Calculated properties

compound & symmetry & system & method & remark & result \\
\hline
AgSn2 & Pnnm & - & r2SCAN-L & doubtful: it includes the strain energy of another functional's geometry & heat of formation 0.19 eV/atom \\
GaAl4SbAs4 & Imm2 & P = 6 GPa & PBE0 & - & computed direct band gap 1.975 eV \\
SrCaIn2Sn8 & C2/m & - & LDA & - & computed E_gap 0.00 eV \\
RuGe2 & C2/m & - & GGA-PBEsol & - & heat of formation -0.32 eV/atom \\
Be2Zn2TeSe3 & Pm & - & r²SCAN & - & shortest Se–neighbor distance in the first coordination shell 2.263 angstrom; longest Se bond length in the first coordination shell 2.487 angstrom \\
CaAuLi & Imm2 & P = 6 GPa & LDA & without LO-TO splitting & highest phonon wavenumber at q = 0 (without LO–TO splitting) 450 cm⁻¹ \\
W2Mo2SiGe7 & I4mm & - & GGA-PBEsol & - & electronic DOS in a window of about ±0.4 eV centered on the Fermi energy 0.245 states/eV per atom; G_Hill 151.4 GPa; isotropic Young's modulus in the Voigt–Reuss–Hill (VRH) scheme 358.9 GPa; max. Γ phonon freq. (computed cell) 341.5 cm⁻¹; energy of mixing ΔE_mix (reference states: WMoGe4 and WMoSi4, both in space group P4/mmm) 11.74 meV/atom; Poisson's ratio (Hill) 0.186 \\
CdGaAsSe & R3m & same cell size and shape as CdInAsSe & r²SCAN & - & mean distance to the closest neighbouring atom 2.590 angstrom; average distance from the Ga site to its 4 nearest neighbors 2.587 angstrom \\
Tl2PdCl3Br & Amm2 & +0.8% uniaxial strain parallel to [001] & GGA-PBEsol & without LO-TO splitting & highest phonon wavenumber at q = 0 (without LO–TO splitting) 328 cm⁻¹ \\
PtNiSe4 & P2/m & - & OFR2 & - & computed E_gap 0.00 eV \\
Ba2ZnP2 & Ibam & - & r²SCAN & - & atomic volume 28.7 A^3/atom \\
LiTaO2 & P63/mmc & - & LDA & - & computed E_gap 1.91 eV \\
YSc2InN4 & Cmmm & (001) plane strained biaxially by -0.5% & PBEsol+SOC & - & computed E_gap 0.68 eV \\
ordered BeS0.5Se0.5 & I-42d & - & HSE & - & computed direct band gap 3.717 eV \\
BN & Fmm2 & P = 1.5 GPa & r2SCAN+rVV10 & - & longest N bond length in the first coordination shell 1.443 angstrom; relative change in volume ΔV/V0 -3.310 % \\
Ba2HfZrN4 & I-4 & - & r²SCAN & - & hole effective mass mh* harmonically averaged over directions 0.844 m_e; max. Γ phonon freq. (computed cell) 801.2 cm⁻¹; energy of mixing ΔE_mix (reference states: BaZrN2 and BaHfN2, both in space group I-42d) 0.543 meV/atom \\
MgB2GeO6 & R-3 & - & r²SCAN & - & average electron effective mass 1.05 m_e \\
Ga2NSb & Pmc21 & -1.2% uniaxial strain parallel to [100] & r2SCAN+SOC & - & electronic DOS in a window of about ±0.2 eV centered on the Fermi energy 0.178 states/eV per atom \\
Mg3Te2S & Cc & +1.5% biaxial strain parallel to (001), zero out-of-plane strain & LDA & - & computed direct band gap 2.081 eV \\
AuCu2Al & Pmmm & - & HSE & doubtful: it includes the strain energy of another functional's geometry & heat of formation -0.20 eV/atom \\
Hg2Zn3S4Se & Imm2 & - & PET-OMat-S (machine-learned potential) & without LO-TO splitting & highest phonon wavenumber at q = 0 (without LO–TO splitting) 290 cm⁻¹ \\
Hf3NbRu2Zn2 & I4mm & - & HSE & - & heat of formation -0.43 eV/atom \\
Zr3Pt3Ge2C & I-4m2 & - & r²SCAN & - & heat of formation -0.60 eV/atom \\
Ga2AlAsSb2 & Imm2 & - & PET-OMat-S (machine-learned potential) & - & lowest optical phonon frequency at Γ (imaginary shown as negative) 56.55 cm⁻¹ \\
HfZr2Se6 & P-31m & - & HSE06+D3 & - & computed E_gap 1.04 eV \\
SrLaAu2Ga2 & P-3m1 & - & BLYP & - & heat of formation -0.78 eV/atom \\
InAl3AsP3 & Amm2 & - & PET-MAD-S 1.6 (machine-learned potential) & - & lattice thermal conductivity (κxx + κyy + κzz)/3 at 300 K 29.27 W/(m K); mean κ_lat of the monoisotopic crystal at T = 300 K 29.32 W/(m K) \\
SnZr3STe7 & P3m1 & - & r2SCAN+rVV10 & - & crystallographic density Dx 5.982 g cm⁻³; mean distance to the closest neighbouring atom 2.858 angstrom; cell parameter a 3.977 angstrom; c-axis length 26.70 angstrom; average distance from the Sn site to its 6 nearest neighbors 2.915 angstrom \\
In4GaP3Sb2 & R3m & +1.6% biaxial strain in the (11-20) plane, other dimensions held & GGA-PBEsol & - & lowest optical phonon frequency at Γ (imaginary shown as negative) 27.64 cm⁻¹ \\
Sr2H3Br & P-3m1 & same cell size and shape as Ba2H3Br & GGA-PBEsol & without LO-TO splitting & highest phonon wavenumber at q = 0 (without LO–TO splitting) 815 cm⁻¹ \\
KVOBr3Cl & P1 & (001) plane strained biaxially by +0.75% & HSE & - & computed E_gap 2.01 eV \\
BaMgAsBr & P4/nmm & (110) plane strained biaxially by +1% & GGA-PBEsol & - & static dielectric constant κ 18.4 \\